Simulation summary

OH-terminated anatase TiO2(001) (4.7 terminal OH nm⁻²), surface Ti atom (bonded to 6 O; 1.4 Å below the adsorbate-free surface's top heavy atom; one of 2 alike) beside intact adsorbed HfF4, adsorption density 0.78 nm⁻² by r²SCAN+rVV10 (remark: the real surface's full reconstruction is left out) -> shortest Ti–O bond length 1.82 Å, Ti-O bond length (max) 2.16 Å